Compound  System  Functional  Remark  q_Bader of the reacting Ti atom at the transition state [e]  q_Bader of the reacting C atom at the transition state [e]  q_Bader of the reacting H atom at the transition state [e]
clean TiN(100)  reaction Mo(PhEt)2 → C16H19Mo* + H* (by C-H scission, on the surface's metal atoms; Mo(PhEt)2 = bis(ethylbenzene)molybdenum) at a full inhibitor layer of acetylacetone (enol) (bound by Hacac → C5H7O2* + ½ H2; 3.4 per nm²), less one molecule per cell,, 1.78 nm² cell  r2SCAN+rVV10  its electronic state is in doubt  1.92  -0.01  -0.42